DFT results

- Si(110) surface with each outermost Si atom capped by one H atom, Ru atom (bonded to 4 O) of intact adsorbed RuO4, at a coverage of 0.80/nm²: r²SCAN+rVV10 (remark: at best metastable, as a reacted form is lower; a bond of the surface opens) d_min(Ru–O) 1.67 Å, longest Ru-O bond distance 1.90 Å, height h above the top non-H atom of the adsorbate-free slab 3.0 Å